Computed values

compound  symmetry  functional  result
MoO3-II  P2_1/m  r2SCAN+rVV10  Hill shear modulus 49.41 GPa; modulus of elasticity (Hill average) 116.9 GPa; relative energy vs. the Pnma polymorph 0.03 meV per atom; Voigt-Reuss-Hill Poisson ratio ν_VRH 0.183
In4NP3  R3m  GFN1-xTB (tight binding)  Hill shear modulus 23.75 GPa; modulus of elasticity (Hill average) 63.55 GPa; second-order elastic constant C11 102.3 GPa; second-order elastic constant C12 49.11 GPa; second-order elastic constant C13 43.91 GPa; second-order elastic constant C33 109.7 GPa